DFT results

formula & symmetry & method & C$_{44}$ [GPa] & highest Γ-point phonon frequency of the simulation cell [cm⁻¹] & enthalpy of mixing ΔH$_{mix}$ from the P$\bar{6}$m2 end members MgNi$_{6}$As$_{4}$ and MgNi$_{6}$P$_{4}$ [meV per atom] & ν$_{VRH}$ & aggregate compressional wave velocity V$_{P}$ [km/s] & S-wave velocity of the polycrystalline material [km/s] \\
\hline
MgNi6As3P & P-6m2 & MACE-MPA-0 (machine-learned potential) & 25.75 & 312.1 & -15.58 & 0.392 & 4.993 & 2.108 \\